First-principles data

[LDA] fluorite-type PtSn2 (remark: without LO-TO splitting): top zone-centre optical mode = 148 cm⁻¹
[PBEsol] Co2C (dicobalt carbide) in #58, uniaxial strain ∥ [100]: +2.4% (remark: without LO-TO splitting): top zone-centre optical mode = 712 cm⁻¹
[HSE06] ScTaO4 in C2/c, -3.6% biaxial strain in the (001) plane, other dimensions held (remark: without LO-TO splitting): top zone-centre optical mode = 885 cm⁻¹
[PBEsol] Ca3Al2As4 in #15, (010) biaxial strain, ε = -1.2% (remark: without LO-TO splitting): top zone-centre optical mode = 369 cm⁻¹